{"compound": "Y3Pd2Si4", "space_group": "C2/m, No. 12", "method": "DFT-r2SCAN", "Drude plasma energy ħΩ_p [eV]": 3.34, "rms band velocity at the Fermi level [×10⁵ m/s]": 4.76, "interconnect figure of merit ρλ [×10⁻¹⁶ Ω m²]": 22.5, "lowest Drude plasma frequency [eV]": 2.35, "largest principal value of ωp [eV]": 3.96, "ρλ product along the best axis [×10⁻¹⁶ Ω m²]": 16.9}
{"compound": "K2MgCrF6", "space_group": "I4/mmm, No. 139", "method": "r2SCAN+U", "T_Curie [K]": 1.2, "mean-field critical temperature [K]": 1.7, "TCW [K]": 1.7, "spin wave (SW) bandwidth WSW [meV]": 0.60, "magnon stiffness constant D [meV Å²]": 1.0, "micromagnetic exchange stiffness [pJ/m]": 0.01}
{"compound": "Mg3Pt12Ga", "space_group": "P4/mmm", "method": "DFT-r2SCAN", "volume per atom [Å³/atom]": 15.1}
{"compound": "RaBr2F8", "space_group": "I-4", "method": "DFT-r2SCAN", "ΔHf [eV per atom]": -1.85}
{"compound": "TlF4", "space_group": "C2/m", "method": "DFT-HSE06", "computed min. direct gap [eV]": 4.58, "computed band gap with SOC [eV]": 4.36, "computed smallest same-k valence-to-conduction gap with SOC [eV]": 4.55}
{"compound": "YNiAl2", "space_group": "Cmcm, No. 63", "method": "DFT-r2SCAN", "Drude plasma energy ħΩ_p [eV]": 3.94, "rms band velocity at the Fermi level [×10⁵ m/s]": 5.30, "interconnect figure of merit ρλ [×10⁻¹⁶ Ω m²]": 17.6, "lowest Drude plasma frequency [eV]": 3.08, "largest principal value of ωp [eV]": 4.79, "ρλ product along the best axis [×10⁻¹⁶ Ω m²]": 12.1}
{"compound": "MgSnP2O7", "space_group": "P-1", "method": "DFT-r2SCAN", "elastic constant C11 [GPa]": 141, "elastic constant C12 [GPa]": 15.5, "elastic constant C13 [GPa]": 22.7, "elastic constant C22 [GPa]": 106, "elastic constant C23 [GPa]": 38.4, "elastic constant C33 [GPa]": 177}
{"compound": "KLiPbS2", "space_group": "C2/m, No. 12", "method": "r2SCAN+rVV10", "electron effective mass parallel to the layers [m_e]": 0.29, "electron effective mass for density of states calculations [m_e]": 0.39, "NC (300 K) [per cm³]": 6e+18, "energy separation to the next conduction band [eV]": 0.91, "effective mass of a hole (m*h) [m_e]": 2.4, "hole effective mass parallel to the layers [m_e]": 2.8}
{"compound": "C4H4O5N", "space_group": "P-1, No. 2", "method": "r2SCAN+rVV10", "2p-projected electron count per N site in the occupied bands": 3.4, "VBM-referenced center of mass of the occupied N 2p partial DOS [eV]": -3.77}
{"compound": "MgZr2Pd2Zn2", "space_group": "C2/m, No. 12", "method": "DFT-r2SCAN", "zz component of the Zn electric-field-gradient tensor in its principal axis system [×10²¹ V/m²]": 1.68, "EFG asymmetry (Zn)": 0.38, "Zn quadrupolar coupling constant CQ (absolute value) [MHz]": 4.96, "highest NQR transition frequency for Zn [MHz]": 1.45}
{"compound": "Ca5TaN5", "space_group": "Pbcm, No. 57", "method": "DFT-r2SCAN", "c-axis hole effective mass [m_e]": 2.5, "effective hole mass parallel to b [m_e]": 5.9, "effective hole mass parallel to a [m_e]": 14}
{"compound": "BaIn2Te2S2", "space_group": "Cccm, No. 66", "method": "r2SCAN+rVV10", "shear modulus G [GPa]": 15.8, "Young's modulus (Y) [GPa]": 40.2, "Poisson's ratio": 0.27, "ρ [g/cc]": 4.88, "bulk modulus [GPa]": 27.7, "A^U": 0.63}
{"compound": "Ba3Sc2PuO9", "space_group": "P-3m1, No. 164", "method": "r2SCAN+U", "distance to the convex hull [meV/atom]": 0.0, "ρ [g/cc]": 6.66}
{"compound": "Sr2Ce2Ge2O", "space_group": "I4/mmm, No. 139", "method": "DFT-r2SCAN", "net spin moment [Bohr magnetons per atom]": 0.28}
{"compound": "AgNi(SO4)F", "space_group": "P-1", "method": "r2SCAN+U", "elastic constant C24 [GPa]": -4.5, "elastic constant C25 [GPa]": 13.3, "elastic constant C26 [GPa]": -14.7, "elastic constant C34 [GPa]": -18.3, "elastic constant C35 [GPa]": 7.6, "elastic constant C36 [GPa]": -4.3}
{"compound": "Zn3In2S6", "space_group": "P3m1", "method": "r2SCAN+rVV10", "E(VB) − E(VB−1) [eV]": 0.00}
{"compound": "PtIrO4", "space_group": "Cmmm, No. 65", "method": "DFT-r2SCAN", "absolute value of the spin moment μS at the Ir site (SOC included) [μ_B]": 0.31}
{"compound": "La2Rh4CuGa3", "space_group": "P-4m2, No. 115", "method": "DFT-r2SCAN", "5d-projected local density of states at the Fermi level per eV per lanthanum atom": 0.52, "4f-projected local density of states at the Fermi level per eV per lanthanum atom": 0.063, "4d-projected local density of states at the Fermi level per eV per rhodium atom": 0.34, "3d-projected local density of states at the Fermi level per eV per copper atom": 0.11, "4s-projected local density of states at the Fermi level per eV per gallium atom": 0.058, "4p-projected local density of states at the Fermi level per eV per gallium atom": 0.47}
{"compound": "La6MnTe2", "space_group": "P-62m, No. 189", "method": "r2SCAN+rVV10", "volume per atom [Å³/atom]": 31.9}
{"compound": "YZn4", "space_group": "Cmcm, No. 63", "method": "DFT-r2SCAN", "zz component of the Y electric-field-gradient tensor in its principal axis system [×10²¹ V/m²]": 2.22, "EFG asymmetry (Y)": 0.59}
{"compound": "BaCa3Au2", "space_group": "C2/m, No. 12", "method": "DFT-r2SCAN", "Bader volume averaged over Ba sites [Å³]": 32.0, "Bader volume averaged over Ca sites [Å³]": 22.1, "Bader volume averaged over Au sites [Å³]": 52.5}
{"compound": "Li2MoOF5", "space_group": "Cm, No. 8", "method": "DFT-HSE06", "computed min. direct gap [eV]": 3.41}
{"compound": "YWN3", "space_group": "Ama2, No. 40", "method": "DFT-r2SCAN", "a-axis electron effective mass [m_e]": 0.53, "me* along c [m_e]": 0.65}
{"compound": "RbNaNbCl6", "space_group": "P-31c, No. 163", "method": "r2SCAN+rVV10", "zz component of the Rb electric-field-gradient tensor in its principal axis system [×10²¹ V/m²]": -1.72, "EFG asymmetry (Rb)": 0.43, "Rb quadrupolar coupling constant CQ (absolute value) [MHz]": 5.54, "highest NQR transition frequency for Rb [MHz]": 2.86, "zz component of the Na electric-field-gradient tensor in its principal axis system [×10²¹ V/m²]": 0.28, "EFG asymmetry (Na)": 0.26}
{"compound": "CrMnP", "space_group": "P-62m", "method": "DFT-r2SCAN", "net spin moment [Bohr magnetons per atom]": 0.03}
{"compound": "SrAg2HfF8", "space_group": "Pmmm", "method": "DFT-r2SCAN", "4d-projected electron count per Ag site in the occupied bands": 10, "VBM-referenced center of mass of the occupied Ag 4d partial DOS [eV]": -0.67, "5d-projected electron count per Hf site in the occupied bands": 1.4, "VBM-referenced center of mass of the occupied Hf 5d partial DOS [eV]": -5.73, "2p-projected electron count per F site in the occupied bands": 5.6, "VBM-referenced center of mass of the occupied F 2p partial DOS [eV]": -4.14}
{"compound": "TiNbCo", "space_group": "Cmcm, No. 63", "method": "DFT-r2SCAN", "bulk modulus K [GPa]": 164}
{"compound": "MgRh2Pt8", "space_group": "C2/m, No. 12", "method": "DFT-r2SCAN", "shortest Pt–Pt bond length [Å]": 2.71, "Rh–Pt nearest-neighbor distance [Å]": 2.72, "Mg–Pt nearest-neighbor distance [Å]": 2.74}
{"compound": "CuSeS", "space_group": "P2/m, No. 10", "method": "DFT-r2SCAN", "real part of the dielectric function at 633 nm": 1.3, "ε″(633 nm)": 2.8}
{"compound": "C12H8MoN2O4Zn", "space_group": "P21/m, No. 11", "method": "r2SCAN+rVV10", "2p-projected electron count per N site in the occupied bands": 3.6, "VBM-referenced center of mass of the occupied N 2p partial DOS [eV]": -4.49, "1s-projected electron count per H site in the occupied bands": 0.7, "VBM-referenced center of mass of the occupied H 1s partial DOS [eV]": -5.85, "3d-projected electron count per Zn site in the occupied bands": 9.9, "VBM-referenced center of mass of the occupied Zn 3d partial DOS [eV]": -4.31}
{"compound": "MgNbPtCu", "space_group": "F-43m, No. 216", "method": "DFT-r2SCAN", "ΔHf [eV per atom]": -0.39}
{"compound": "Cr(SO4)2Cl", "space_group": "C2/m, No. 12", "method": "r2SCAN+U+rVV10", "volume per atom [Å³/atom]": 13.4}